| Crystal | Symmetry | Theory | Result |
|---|---|---|---|
| monoclinic Sb2Se3 | P21/c | the study of doping limits (r2SCAN+rVV10, against HSE06's band edges) | n-type doping limit below the CBM 0.107 eV; p-type Fermi level limit above Ev 0.26 eV |
| ilmenite SnTiO3 | - | the study of doping limits (r2SCAN+rVV10, against HSE06's band edges) | n-type doping limit below the CBM 0.37 eV; p-type Fermi level limit above Ev 0.08 eV |
| CdZn3Se4 | Pmn21 | the study of doping limits (r2SCAN+rVV10, against HSE06's band edges) | n-type doping limit below the CBM -0.176 eV; p-type Fermi level limit above Ev -0.48 eV |
| tetragonal GaInN2 | I-42d | the study of doping limits (r2SCAN, against HSE06's band edges) | n-type doping limit below the CBM -2.17 eV; p-type Fermi level limit above Ev 0.06 eV |
| tetragonal HgCuAgGeS4 | I-4 | the study of doping limits (r2SCAN, against HSE06's band edges) | n-type doping limit below the CBM 0.125 eV; p-type Fermi level limit above Ev 0.55 eV |
| tetragonal MgC2 | P42/mnm | the study of doping limits (r2SCAN, against HSE06's band edges) | n-type doping limit below the CBM -0.24 eV |
| orthorhombic PtCa3As2 | Pnma | the study of doping limits (r2SCAN+rVV10, against HSE06's band edges) | n-type doping limit below the CBM -0.43 eV; p-type Fermi level limit above Ev -0.74 eV; doping limit (lesser of n-type and p-type) -0.74 eV |
| tetragonal AlIn2As3 | I-4m2 | the study of doping limits (r2SCAN, against HSE06's band edges) | n-type doping limit below the CBM -0.78 eV; p-type Fermi level limit above Ev -0.41 eV |